Simulation summary

aqueous cleavage of the Si-Si bond of SiH(NH2)2-SiH3 (a cluster model of silicon-rich nitride) by HF2⁻, 3 further explicit waters, etchant at 1 mol/L, associative path; PBE0-D3(BJ)/SMD//B3LYP-D4 (remark: this method missed its lab check; in ωB97M-V/SMD it lies below a neighboring minimum, so is no barrier from that side); Gibbs energy of the first transition state relative to the separated reactants (Si-F forms, 25 °C) 36.4 kJ/mol
aqueous cleavage of the Si-O bond of Si(OSiH3)2(SiH3)-OSiH3 (a cluster model of silicon's native oxide) by F⁻, 3 further explicit waters, etchant at 1 mol/L, associative path; r²SCAN-D4/SMD//B3LYP-D4 (remark: this method missed its lab check; in ωB97M-V/SMD it lies below a neighboring minimum, so is no barrier from that side); Gibbs energy of the first transition state relative to the separated reactants (Si-F forms, 25 °C) 34.2 kJ/mol